DFT results

Task: estimate the r2SCAN meta-GGA result for mercury at the indium position (14-fold site) in Ca4MgIn3 (R-3m) (1 in 12).
Answer: energy of substitution 0.06 eV

Q: What does DFT (PBEsol) give for a sheet of HfSn2S6?
A: The E_vac − E_CBM is 5.86 eV.

Q: What does r2SCAN meta-GGA give for a neutral Nb vacancy in Ta3Nb2W5 (P2/m) (40-atom cell, from the pure elements)?
A: The E_f is 3.72 eV.

Task: estimate the DFT (PBEsol) result for niobium at the cadmium position in cadmium indate (I41/amd) (1 in 4).
Answer: energy of substitution -0.73 eV

Task: estimate the HSE12s result for SrSnS2 (010) (P21/m) (8.3 Å film).
Answer: calculated energy band gap 1.80 eV

Q: What does r2SCAN meta-GGA give for tin at the germanium position (9-fold site) in ScNi6Ge4 (P-6m2) (1 in 12)?
A: The unit-cell edge length a is 6.791 Å, the unit-cell parameter c is 3.666 Å, the avg. dopant–NN distance (9 neighbors) is 2.502 Å and the relative change in mean atomic volume is 2.037 %.

Task: estimate the rVV10 result for a neutral cadmium vacancy defect in PbCdSTe (Pmm2) (32-atom cell, from the pure elements) (remark: doubtful: a reported test of magnetic order or of stability may not show what is said of it).
Answer: E_f 0.60 eV

Task: estimate the SevenNet-0 (machine-learned potential) result for Y8Bi2TeS5 (Immm).
Answer: arithmetic mean of the Voigt and Reuss shear moduli 24.06 GPa, polycrystalline Young's modulus (Hill) 65.53 GPa, Γ-point frequency of the computational cell's topmost phonon branch 276.2 cm-1, ΔH_mix relative to Y4BiTe3 (Cmmm) and Y4BiS3 (Cmmm) 63.33 meV per atom, ν_VRH 0.362 and polycrystalline longitudinal sound velocity 4.341 km/s